First-principles data

PET-OMAD-S (machine-learned potential) predicts that HfZrN2 (P-6m2) (+1% uniaxial strain along [1-100]) has an energy relative to the unstrained cell of 1.352 meV/atom and a uniaxial stress, positive in tension of 3.692 GPa.